PBEsol on r²SCAN+rVV10 geometries predicts that a free-standing (010) slab of polar orthorhombic (Pca21) Hf0.5Zr0.5O2 with 6 cation layers (polar axis c, Hf and Zr in alternate planes, 2×1 cell, bare, doped with 2 La for Hf and 1 O vacancy per 53 Å² cell, dopants in the outermost cation layer) (remark: not checked against measurements; includes a lasting rearrangement of the host) has a ΔE_sol(La) (hex. La2O3 in, monoclinic HfO2 out) of -0.546 eV per La and a change in vacuum-level offset upon doping (face nearer the dopants minus far face) of -2.06 eV.